compound  space group  system  functional  remark  result
MnO₄SnZn  No. 91  T = 300 K  r2SCAN+U  -  lattice contribution to the thermal conductivity parallel to a 6.1 W m-1 K-1; phonon thermal conductivity along b 6.1 W m-1 K-1; c-axis lattice thermal conductivity 6.8 W m-1 K-1
AgInSbSe₄  No. 74  T = 300 K  r2SCAN+rVV10  metallic, and in good metals electrons carry most of the heat; the lattice part leaves out scattering by electrons, so may be too high  lattice contribution to the thermal conductivity parallel to a 0.87 W m-1 K-1; phonon thermal conductivity along b 1.0 W m-1 K-1; c-axis lattice thermal conductivity 0.94 W m-1 K-1
CuCd2(PO4)2  P-1  at 300 K  r²SCAN  -  phonon thermal conductivity (κph) 3.9 W m-1 K-1; lattice thermal conductivity κl in the absence of isotopic disorder 3.9 W m-1 K-1; lattice thermal conductivity including grain-boundary scattering (100 nm grains) 2.7 W m-1 K-1; thermal diffusivity of the lattice 1.7 mm²/s; constant-volume heat capacity 2.26 MJ/(m³ K); heat-capacity-weighted anharmonic linewidth-to-frequency ratio in percent 2.3
HfOS  P213  at 600 K  r²SCAN  -  phonon thermal conductivity (κph) 4.3 W m-1 K-1; lattice thermal conductivity κl in the absence of isotopic disorder 4.3 W m-1 K-1; lattice thermal conductivity including grain-boundary scattering (100 nm grains) 3.2 W m-1 K-1; thermal diffusivity of the lattice 1.7 mm²/s; constant-volume heat capacity 2.57 MJ/(m³ K); heat-capacity-weighted anharmonic linewidth-to-frequency ratio in percent 1.8
Gd7LuO12  I212121  at 300 K  r²SCAN  -  phonon thermal conductivity (κph) 9.5 W m-1 K-1; lattice thermal conductivity κl in the absence of isotopic disorder 9.6 W m-1 K-1; lattice thermal conductivity including grain-boundary scattering (100 nm grains) 4.7 W m-1 K-1; thermal diffusivity of the lattice 4.3 mm²/s; constant-volume heat capacity 2.22 MJ/(m³ K); heat-capacity-weighted anharmonic linewidth-to-frequency ratio in percent 1.6
AsS₂  No. 5  T = 300 K  r2SCAN+rVV10  -  lattice contribution to the thermal conductivity parallel to a 2.2 W m-1 K-1; phonon thermal conductivity along b 1.4 W m-1 K-1; c-axis lattice thermal conductivity 0.92 W m-1 K-1
MgHgCd2S4  I-42m  at 300 K  r2SCAN+rVV10  -  lattice contribution to the thermal conductivity parallel to a 2.2 W m-1 K-1; phonon thermal conductivity along b 2.2 W m-1 K-1; c-axis lattice thermal conductivity 1.7 W m-1 K-1
CrPSe₄  No. 12  T = 300 K  r2SCAN+rVV10  -  phonon thermal conductivity (κph) 4.7 W m-1 K-1; lattice thermal conductivity κl in the absence of isotopic disorder 4.8 W m-1 K-1; lattice thermal conductivity including grain-boundary scattering (100 nm grains) 2.7 W m-1 K-1; thermal diffusivity of the lattice 2.9 mm²/s; constant-volume heat capacity 1.61 MJ/(m³ K); heat-capacity-weighted anharmonic linewidth-to-frequency ratio in percent 0.88
AlCOSc  No. 186  T = 300 K  r²SCAN  -  phonon thermal conductivity (κph) 26 W m-1 K-1; lattice thermal conductivity κl in the absence of isotopic disorder 26 W m-1 K-1; lattice thermal conductivity including grain-boundary scattering (100 nm grains) 15 W m-1 K-1; thermal diffusivity of the lattice 10 mm²/s; constant-volume heat capacity 2.53 MJ/(m³ K); heat-capacity-weighted anharmonic linewidth-to-frequency ratio in percent 0.93
Ga-jadeite (GaNaO₆Si₂)  -  T = 600 K  r²SCAN  -  phonon thermal conductivity (κph) 3.7 W m-1 K-1; lattice thermal conductivity κl in the absence of isotopic disorder 3.8 W m-1 K-1; lattice thermal conductivity including grain-boundary scattering (100 nm grains) 3.2 W m-1 K-1; thermal diffusivity of the lattice 1.1 mm²/s; constant-volume heat capacity 3.46 MJ/(m³ K); heat-capacity-weighted anharmonic linewidth-to-frequency ratio in percent 3.6
Ca2BiF  P21/c  at 300 K  r2SCAN+rVV10  -  lattice contribution to the thermal conductivity parallel to a 1.6 W m-1 K-1; phonon thermal conductivity along b 1.7 W m-1 K-1; c-axis lattice thermal conductivity 1.4 W m-1 K-1
Ag₂Nb₄O₁₁  No. 9  T = 300 K  r²SCAN  -  lattice contribution to the thermal conductivity parallel to a 1.2 W m-1 K-1; phonon thermal conductivity along b 1.5 W m-1 K-1; c-axis lattice thermal conductivity 1.7 W m-1 K-1
AsMgPSi  No. 9  T = 600 K  r²SCAN  -  phonon thermal conductivity (κph) 8.1 W m-1 K-1; lattice thermal conductivity κl in the absence of isotopic disorder 8.2 W m-1 K-1; lattice thermal conductivity including grain-boundary scattering (100 nm grains) 4.3 W m-1 K-1; thermal diffusivity of the lattice 4.5 mm²/s; constant-volume heat capacity 1.80 MJ/(m³ K); heat-capacity-weighted anharmonic linewidth-to-frequency ratio in percent 1.7
Hf₃Mn₂S₈  No. 12  T = 300 K  r²SCAN  -  phonon thermal conductivity (κph) 3.5 W m-1 K-1; lattice thermal conductivity κl in the absence of isotopic disorder 3.5 W m-1 K-1; lattice thermal conductivity including grain-boundary scattering (100 nm grains) 2.0 W m-1 K-1; thermal diffusivity of the lattice 2.0 mm²/s; constant-volume heat capacity 1.76 MJ/(m³ K); heat-capacity-weighted anharmonic linewidth-to-frequency ratio in percent 2.9
CdMg₃₀O₃₂Zn  No. 123  T = 600 K  r²SCAN  -  lattice contribution to the thermal conductivity parallel to a 11 W m-1 K-1; phonon thermal conductivity along b 11 W m-1 K-1; c-axis lattice thermal conductivity 10 W m-1 K-1
LaMg2VN4  Pmn21  at 300 K  r²SCAN  -  phonon thermal conductivity (κph) 7.3 W m-1 K-1; lattice thermal conductivity κl in the absence of isotopic disorder 7.4 W m-1 K-1; lattice thermal conductivity including grain-boundary scattering (100 nm grains) 4.3 W m-1 K-1; thermal diffusivity of the lattice 3.4 mm²/s; constant-volume heat capacity 2.18 MJ/(m³ K); heat-capacity-weighted anharmonic linewidth-to-frequency ratio in percent 1.3